## beta-Ga2O3 (C2/m), Pd migration by the interstitial mechanism, path: the lowest for long-range travel along one line, charge 0
r2SCAN results
remark: not checked against measurements
migration barrier at a hydrostatic volume change of -1.5%: 0.433 eV
migration barrier at a hydrostatic volume change of +1.5%: 0.467 eV
migration barrier at -2% biaxial strain in the (001) plane: 0.426 eV
migration barrier at +2% biaxial strain in the (001) plane: 0.494 eV
migration barrier at -1% strain under uniaxial stress along [100]: 0.457 eV
migration barrier at +1% strain under uniaxial stress along [100]: 0.447 eV